{"formula": "RhF3", "sg": "R-3c", "xc": "PET-MAD-S 1.6 (machine-learned potential)", "formation enthalpy [eV per atom]": -1.82, "experiment": "formation enthalpy = -143.6 kcal/mol, or -1.557 eV/atom (298 K)"}
{"formula": "K2PO3F", "sg": "Pnma", "xc": "SevenNet-0 (machine-learned potential)", "formation enthalpy [eV per atom]": -2.45}
{"formula": "PbSb2Te4", "sg": "R-3m", "case": "sheet, 1 layer", "xc": "LDA", "remark": "doubtful: it includes the strain energy of another functional's geometry", "formation enthalpy [eV per atom]": -0.12}
{"formula": "Zn3SSeTe", "sg": "P3m1, trigonal", "xc": "PBE", "formation enthalpy [eV per atom]": -0.62}
{"formula": "Na4Ta2NbBiO12", "sg": "I4/mmm, tetragonal", "xc": "MACE-MPA-0 (machine-learned potential)", "formation enthalpy [eV per atom]": -2.32}
{"formula": "Sr2Pb2Bi3Cl3", "sg": "Cm, monoclinic", "xc": "PET-MAD-S 1.6 (machine-learned potential)", "formation enthalpy [eV per atom]": -1.23}
{"formula": "TiMo2NiGe8", "sg": "Pm, monoclinic", "xc": "PET-OMat-S (machine-learned potential)", "formation enthalpy [eV per atom]": -0.13}
{"formula": "Ba3SrBi2", "sg": "Immm, orthorhombic", "xc": "PBEsol", "formation enthalpy [eV per atom]": -0.90}
{"formula": "beta-InSe", "xc": "r2SCAN+D3(BJ)", "remark": "doubtful: it includes the strain energy of another functional's geometry", "formation enthalpy [eV per atom]": -0.66, "experiment": "InSe (rhombohedral, R3m): formation enthalpy = -118 kJ/mol (298 K)"}
{"formula": "AlInGa2O6", "sg": "R3, rhombohedral", "xc": "PBEsol", "formation enthalpy [eV per atom]": -2.11}
{"formula": "WPO5", "sg": "P4/nmm, tetragonal", "xc": "PBEsol", "formation enthalpy [eV per atom]": -2.17}
{"formula": "Ni2Al5", "sg": "I4/mmm", "xc": "r2SCAN", "remark": "doubtful: it includes the strain energy of another functional's geometry", "formation enthalpy [eV per atom]": -0.39}
{"formula": "Co2ZnGe", "sg": "Fm-3m, cubic", "xc": "PBE", "remark": "doubtful: it includes the strain energy of another functional's geometry", "formation enthalpy [eV per atom]": -0.08}
{"formula": "TiSnSi2O8", "sg": "P3m1, trigonal", "xc": "PBEsol", "formation enthalpy [eV per atom]": -2.47}
{"formula": "W4Se7Te", "sg": "Pm", "xc": "revPBE", "remark": "doubtful: it includes the strain energy of another functional's geometry", "formation enthalpy [eV per atom]": -0.40}
{"formula": "PdBiSb", "sg": "P-1, triclinic", "xc": "LDA", "formation enthalpy [eV per atom]": -0.23}
{"formula": "SiGe", "sg": "Pm", "xc": "r2SCAN", "remark": "doubtful: it includes the strain energy of another functional's geometry", "formation enthalpy [eV per atom]": 0.03}
{"formula": "MgCd3S4", "sg": "P21/m, monoclinic", "xc": "PBEsol+D3", "remark": "doubtful: it includes the strain energy of another functional's geometry", "formation enthalpy [eV per atom]": -0.93}
{"formula": "Hf5Zr3C2N6", "sg": "Pm, monoclinic", "xc": "LDA", "remark": "doubtful: it includes the strain energy of another functional's geometry", "formation enthalpy [eV per atom]": -2.08}
{"formula": "Bi4Sb4SeSTe10", "sg": "P1, triclinic", "xc": "PBE", "remark": "doubtful: it includes the strain energy of another functional's geometry", "formation enthalpy [eV per atom]": -0.15}
{"formula": "ThCu2", "sg": "P6/mmm, hexagonal", "xc": "PBEsol+SOC", "remark": "doubtful: it includes the strain energy of another functional's geometry", "formation enthalpy [eV per atom]": -0.15}
{"formula": "NbSeTe", "sg": "P-3m1", "case": "sheet, 1 layer", "xc": "PBE+rVV10L", "remark": "doubtful: it includes the strain energy of another functional's geometry", "formation enthalpy [eV per atom]": -0.56}
{"formula": "HfSnSeS3", "case": "sheet", "xc": "PBEsol", "remark": "doubtful: it includes the strain energy of another functional's geometry", "formation enthalpy [eV per atom]": -0.91}
{"formula": "HfTi2", "sg": "P-6m2, hexagonal", "xc": "PET-OMAD-S (machine-learned potential)", "formation enthalpy [eV per atom]": 0.06}
{"formula": "IrNiSi2", "sg": "Pmn21, orthorhombic", "xc": "MACE-MPA-0 (machine-learned potential)", "formation enthalpy [eV per atom]": -0.62}
{"formula": "Ta2Mo8Ge3Si3", "sg": "C2, monoclinic", "xc": "PET-OMat-S (machine-learned potential)", "formation enthalpy [eV per atom]": -0.26}
{"formula": "AlGa2PAs2", "sg": "Imm2, orthorhombic", "xc": "revPBE", "remark": "doubtful: it includes the strain energy of another functional's geometry", "formation enthalpy [eV per atom]": -0.43}
{"formula": "SbVN2Cl2", "sg": "R3m, rhombohedral", "case": "free-standing 2D crystal, 1 layer", "xc": "PBE+D3(BJ)", "formation enthalpy [eV per atom]": -0.37}
{"formula": "Ru2Rh4CoPtAl8", "sg": "I4mm, tetragonal", "xc": "PBEsol", "formation enthalpy [eV per atom]": -0.93}
{"formula": "Ge3C", "sg": "P-6m2, hexagonal", "xc": "PBE", "remark": "doubtful: it includes the strain energy of another functional's geometry", "formation enthalpy [eV per atom]": 0.60}
{"formula": "TaMoAs2I2", "sg": "Cm, monoclinic", "case": "free-standing 2D crystal, 1 layer", "xc": "rev-vdW-DF2", "remark": "doubtful: it includes the strain energy of another functional's geometry", "formation enthalpy [eV per atom]": 0.03}
{"formula": "GaAl5P6", "sg": "C2/m, monoclinic", "xc": "r2SCAN", "remark": "doubtful: it includes the strain energy of another functional's geometry", "formation enthalpy [eV per atom]": -0.35}